Simulation summary

## boron nitride in F-43m, defect pair of a vacant boron site and beryllium on the boron site, most stable configuration of each charge state
DD-r2SCAN results
remark: the pair may not be bound; not checked against measurements
lowest principal value of the defect elastic dipole, q = -2, Fermi energy at the valence-band maximum (expansion positive): 7.9 eV
P<sub>2</sub> (principal elastic dipole components ordered P<sub>1</sub> ≤ P<sub>2</sub> ≤ P<sub>3</sub>, positive = expansive), q = -2, E<sub>F</sub> = E<sub>VBM</sub>: 10.7 eV
maximum principal elastic dipole, charge -2, E<sub>F</sub> − E<sub>VBM</sub> = 0 (positive for expansion): 19.0 eV

## 2H-tungsten disulfide in P6<sub>3</sub>/mmc, defect pair of a vacant tungsten site and carbon on the sulfur site, 2H polytype, at the measured lattice, charge 0, C1 symmetry, local vibrational mode: the highest of 6
r²SCAN results
ω<sub>harm</sub>: 819 cm-1
harmonic wavenumber ν̃ with the defect's carbon-12 atom replaced by carbon-13: 792 cm-1

## β-Si3N4(0001) with 6.0 NH2 and 6.0 NH per nm², band of the C-C stretch of CH3 bonded to C (mixed with the N-C stretch of CH3 bonded to N; the higher in wavenumber of 2 such; 2 modes per cell) at the reacting site before the step N-Hf(NH2)(NEtMe)2* + NH3 → N-Hf(NH2)2(NEtMe)* + HNEtMe (earlier: Hf(NEtMe)4 binds at N-H and loses NEtMe as HNEtMe, then NH3 replaces the grafted group's NEtMe with NH2, releasing HNEtMe), 1.5 nm² cell
rev-vdW-DF2 results
remark: not checked against measurements
I<sub>IR</sub> per cell (E ⊥ surface): 12 km/mol

## Ge(100)-(2×1) surface with one SH and one H per dimer (all SH on the same side of the dimer row), etch step (*Ge)2(*GeH)Ge(SH) + HF(g) → (*Ge)2(*GeH)GeF + H2S(g) (HF replacing SH), Ge centre, initial d(Ge–S) = 2.27 Å, d(Ge–Ge) = 2.45, 2.46, 2.51 Å, breaking the bond initially 2.27 Å long, 1.28 nm² cell
r2SCAN+rVV10 results
remark: its k-points omit Γ, so the gap may be too wide
position of the slab's lowest empty electronic level after the step and loss of any gaseous product (vacuum level set to zero): -4.07 eV

## the gas-phase oxidative addition NbHCp2 + CH3OH → NbH2(CH3O)Cp2
PBE0-D3(BJ)//ωB97X-D3(BJ) results
remark: the same calculation in ωB97M-V missed its lab check on activation energies
activation enthalpy at 298 K relative to the separated reactants on the singlet surface: 18.0 kJ mol⁻¹

## Zr-doped 2H-WSe<sub>2</sub> (P63/mmc) with 4.17% of W sites substituted (6.7×10²⁰ cm⁻³), ordered uncharged dopants in a bulk layered crystal, r2SCAN+rVV10-optimized lattice of the undoped material, spin-orbit effects ignored
r2SCAN on r2SCAN+rVV10 geometries results
remark: not checked against measurements; one dopant per cell can't show mixed charge states
number of delocalised holes introduced per dopant: 2

## alpha-Al2O3 in R-3c, Mn on Al's site, charge 0, spin 2, about C1 symmetry
r2SCAN on HSE06 geometries results
total spin-up minus spin-down population of the Al atoms: 0.03 electrons
total spin-up minus spin-down population of the Mn atoms: 3.68 electrons
total spin-up minus spin-down population of the O atoms: 0.29 electrons

## clean Si(001)-2×1, strained by +1.5% in its plane, reaction Bi (second layer) + Si (top layer) → Bi (top layer) + Si (second layer) (direct exchange between the top two layers; the two bonded atoms swap places directly, with no adatom or vacancy to help), 2.44 nm² cell
r2SCAN+rVV10 results
remark: not checked against measurements; a bare dimer is flat rather than buckled in some state; on this stretched face a flat dimer may be lower
transition-state energy relative to an intermediate: 0.85 eV
ΔE‡_rev: 2.03 eV